KSO4 (P-1) was studied in r2SCAN, where its formation energy equals -1.63 eV atom⁻¹. In experiments on it, the formation enthalpy is -458.3 kcal/mol for K2S2O8 (298 K).

Au2Cu2AlIn3Te8 (C2) was studied in LDA (remark: doubtful: it includes the strain energy of another functional's geometry), where its formation energy equals -0.12 eV atom⁻¹.

ScRh6Ga5 (Cmmm) was studied in PBEsol, where its formation energy equals -0.82 eV atom⁻¹.

Within PBEsol, quartz (SiO2) (P3221) is found to have a formation energy of -2.88 eV atom⁻¹. Measurements on it find a formation enthalpy of -3.1471 eV/atom (alpha, 298 K).

AuBe5-type HfNi5 was studied in RPA@PBEsol (remark: doubtful: it includes the strain energy of another functional's geometry), where its formation energy equals -0.30 eV atom⁻¹.

Within rVV10, NaTaBr6 (C2/m) is found to have a formation energy of -1.34 eV atom⁻¹.

Within r²SCAN+rVV10, VMo (Pm-3m) (remark: doubtful: it includes the strain energy of another functional's geometry) is found to have a formation energy of -0.13 eV atom⁻¹.

Within r2SCAN, HfTa3C2As2 (P3m1) is found to have a formation energy of -0.83 eV atom⁻¹.

Within r²SCAN+rVV10, MoWCo4Ni2 (Cmmm) is found to have a formation energy of 0.11 eV atom⁻¹.

Zr6GeBi2 (P-62m) was studied in r2SCAN, where its formation energy equals -0.60 eV atom⁻¹.

Sc4C2F3 (P-3m1) was studied in BEEF-vdW, where its formation energy equals -2.18 eV atom⁻¹.

Within PET-OMat-S (machine-learned potential), InGa7Sb8 (Fmm2) is found to have a formation energy of -0.13 eV atom⁻¹.

A sheet of SiTe (P-3m1) (1 ML) was studied in r2SCAN (remark: doubtful: it includes the strain energy of another functional's geometry), where its formation energy equals 0.08 eV atom⁻¹.

A sheet of VSnS4 (P2/c) (1 ML) was studied in r²SCAN+D3(BJ) (remark: doubtful: it includes the strain energy of another functional's geometry), where its formation energy equals -0.66 eV atom⁻¹.

Within r²SCAN-L, NbRhPt3 (Cmcm) (remark: doubtful: it includes the strain energy of another functional's geometry) is found to have a formation energy of -0.53 eV atom⁻¹.

Pd10ZnCuBi2 (I4/mmm) was studied in PBEsol, where its formation energy equals -0.19 eV atom⁻¹.

Within vdW-DF-cx, Ti3IrCo2 (P-3m1) (remark: doubtful: it includes the strain energy of another functional's geometry) is found to have a formation energy of -0.59 eV atom⁻¹.

Mg4SbAsN (Cmcm) was studied in PET-OMAD-S (machine-learned potential), where its formation energy equals -0.56 eV atom⁻¹.

Gd7RuI12 (R-3) was studied in r2SCAN (remark: doubtful: the cell isn't fully relaxed), where its formation energy equals -1.57 eV atom⁻¹.

V3Se (Pm-3n) was studied in PBEsol, where its formation energy equals -0.35 eV atom⁻¹.

ZrNiBi (Cmcm) was studied in r²SCAN+rVV10, where its formation energy equals -0.42 eV atom⁻¹.

MnRuCoGa (F-43m) was studied in HSE06 (remark: doubtful: it includes the strain energy of another functional's geometry), where its formation energy equals -0.19 eV atom⁻¹.

Within PBEsol, CaCuO2 (Cmmm) is found to have a formation energy of -1.77 eV atom⁻¹.

Within SOGGA, VRh2Ga (I4/mmm) (remark: doubtful: it includes the strain energy of another functional's geometry) is found to have a formation energy of -0.57 eV atom⁻¹.